Calculated properties

Crystal, Symmetry, System, Method, Remark, Result, experiment
Sr3BiO6 (strontium bismuth oxide), "R-3, #148", -, DFT (r2SCAN), -, density 5.40 g/cm³; energy above competing phases 91 meV/atom; cohesive energy 4.65 eV/atom; states at Fermi level 0.70 per eV per atom, -
Cu3Sn4, C2/m, (100) surface, DFT (r2SCAN), -, adsorption energy of whole NH3 in r2SCAN -0.21 eV, -
Ag2CdGeTe2Se2, "C2, #5", -, hybrid DFT (HSE06), -, calculated least direct gap 0.95 eV; calculated band gap with spin-orbit coupling 0.78 eV, -
In3AlAs4 (indium aluminum arsenide), "P-43m, #215", -, r2SCAN+rVV10, -, volume 26.6 Å³/atom, -
Ge2TeSe, Cm, no spin, DFT (r2SCAN), -, formation energy -0.09 eV/atom, -
AgZn2InTe4, I-42m, -, "the study of doping limits (r2SCAN, against HSE06's band edges)", -, n-type doping limit below the conduction-band bottom 0.37 eV; p-type doping limit above the valence-band top 0.21 eV, -
Sm16MoZn7Sb32 (samarium molybdenum zinc antimonide), "I-42m, #121", -, r2SCAN+rVV10, 4f moments left out; the magnetic order is undecided, largest atomic moment 0.68 μB; magnetisation 0.01 T; size of the spin polarisation at Fermi level 21 %; lead of parallel spins over the best other order 2 meV per magnetic atom, -
D019 WCo3(0001) slab, -, -, DFT (r2SCAN), -, surface energy 2.81 J/m2, -
ZnInAlS4 (zinc indium aluminum sulfide), "I-4, #82", -, r2SCAN+rVV10, -, density 3.57 g/cm³; energy above competing phases 22 meV/atom; cohesive energy 3.91 eV/atom, -
SmRh3Si2, P6/mmm, (10-11) surface, DFT (r2SCAN), -, work function 4.34 eV, -
CdZn3Te4, P-43m, -, a fit to the RPA's screening (on r2SCAN's bands), -, inverse range of the screening 1.16 Å⁻¹, -
BaSn3O4, P-62c, -, r2SCAN+rVV10, -, bulk modulus 45 GPa, -
KZr2(AsO4)3, R-3c, -, DFT (r2SCAN), -, volume 16.4 Å³/atom, -
Sb3AsTe6, P21/m, interstitial Fe, "the study of a defect (r2SCAN+rVV10, against HSE06's band edges)", -, "defect's formation energy in mid-gap, under the growth that favours it 1.22 eV; interstitial's formation energy in mid-gap, from its element 0.75 eV", -
CdAlAsSe, "R3m, #160", -, r2SCAN+rVV10, -, formation energy -0.43 eV/atom, -
HgSb2, P-3m1, (01-11) surface, DFT (r2SCAN), perhaps lowered by a distortion, surface energy 0.27 J/m2, -
Cd4SeS3, "Pmn21, #31", -, "r2SCAN+rVV10, without spin-orbit coupling, over all directions", -, electron effective mass 0.15 m_e, -
C15 CaAl2(311) slab, -, -, DFT (r2SCAN), -, work function 3.41 eV, -
Ba2MgCu2, R-3m, (0001) surface, DFT (r2SCAN), "on (0001), C next to Ba, H to Ba and Cu", barrier to splitting gaseous CH4 in r2SCAN 1.124 eV; energy of CH4's fragments side by side in r2SCAN -0.05 eV; transition-state energy for splitting CH4 in r2SCAN 1.12 eV, -
Ba6SnSbN2(11-20) slab, "P-6m2, #187", -, DFT (r2SCAN), -, work function 2.14 eV, -
KBa2As5 (potassium barium arsenide), "Cmc21, #36", H interstitial, "the study of a defect (r2SCAN+rVV10, against HSE06's band edges)", -, "defect's formation energy in mid-gap, under the growth that favours it 1.22 eV", -
In2TiO5, Pnma, -, r2SCAN+rVV10, -, density 6.29 g/cm³; energy above competing phases -4 meV/atom; cohesive energy 5.52 eV/atom, density 6.25 g/cm³ (measured density)
In3AsSe3, "R3m, #160", -, r2SCANh, -, calculated band gap 1.48 eV, -
MnAl2Si (manganese aluminum silicide), "P63/mmc, #194", (10-10) facet, DFT (r2SCAN), "on (10−10), C next to Al, H to Al and Mn", barrier to splitting gaseous CH4 in r2SCAN 1.578 eV; transition-state energy for splitting CH4 in r2SCAN 1.58 eV, -
Sc2(CN2)3, "R-3c, #167", -, DFT (r2SCAN), -, electronic permittivity by r2SCAN 4.32, -
Ba3(AsO4)2, "R-3m, #166", -, "r2SCAN+rVV10, with faces that a learned potential relaxed and DFT didn't", -, "formation energy of a 5 nm particle, from slabs that a learned potential relaxed and DFT didn't -2.496 eV per atom", -
YSc3O6 (yttrium scandium oxide), "P21/m, #11", Cu interstitial, "the study of a defect (r2SCAN, against HSE06's band edges)", -, "defect's formation energy in mid-gap, under the growth that favours it 2.42 eV; mid-gap cost of interstitial Cu from its element 2.42 eV", -
Ni6ZnGa8 intermetallic, "R-3, #148", -, DFT (r2SCAN), -, shear modulus 74 GPa; Young's modulus 189 GPa, -
Zr4Al3 intermetallic, "P6/mmm, #191", (11-20) facet, DFT (r2SCAN), -, work function 4.20 eV, -
Hg2CdTe2S, "Cmc21, #36", Be interstitial, r2SCAN+rVV10, "with one Cd atom pushed out of its site, with the framework broken", binding energy of one added Be atom -0.33 eV, -
Ag16Sn7WTe8S16(010) slab, "Fmm2, #42", -, DFT (r2SCAN), -, surface energy 0.26 J/m2, -
Au2InAl intermetallic, "P21/m, #11", "neutral vacant In site, In-rich", DFT (r2SCAN), -, formation energy 1.15 eV, -